Calculated properties

Tl2ReCl2Br4(110) slab in C2/m, No. 12, slab thickness = 11.5 Å by optB86b-vdW (remark: not the ground state) => electron affinity 5.04 eV
NaLiZnSe2 in C2/m, (010) surface, 6.1 Å film by AM05 => electron affinity 3.05 eV
TaWGe in P-62m, (10-10) surface, 18.3 Å film by PET-MAD-S 1.6 (machine-learned potential) => surface energy 2.56 J/m2
HfTa3WC5(110) slab in I4mm, No. 107, slab thickness = 4.5 Å by r2SCAN => surface energy 1.72 J/m2
Cs3F2Cl in P-3m1, No. 164 by PBEsol+D3(BJ) => mean electron mass 0.41 m_e
Ru2SiGe in P21 by PBEsol => volume 13.5 Å³/atom
TiSe2, P substituting for Se in a sheet, 1 in 24 by BEEF-vdW (remark: doubtful: it includes the strain energy of another functional's geometry) => substitution energy 1.46 eV
Cu2WO4 in P-1, No. 2, Ca substitutional on Cu (Ca_Cu) (site 1 of 5), sublattice concentration 1/8 by r2SCAN => lattice constant a 5.875 Å, lattice constant b 8.201 Å, lattice constant c 8.265 Å, mean distance from the doped site to its 2 nearest neighbours 2.234 Å, change in volume per atom 3.257 %